Compound & Symmetry & System & Functional & Remark & Result \\
\hline
ordered Cd$_{0.1}$Zn$_{0.9}$ & Amm2 & +1.5% biaxial strain in the (001) plane & DFT-LDA & doubtful: the k-mesh, or the interpolation on it, may be too coarse & DOS within ~0.2 eV of E$_F$ 0.271 states/eV per atom \\
TiCo2 & Fd-3m & on the lattice of ZrCo2 & DFT (PBEsol) & - & total magnetic moment per atom 0.44 μB per atom \\